Calculated properties

r2SCAN+rVV10 predicts that AgHg2AlTe4 [I-42m] has an incompressibility of 46 GPa.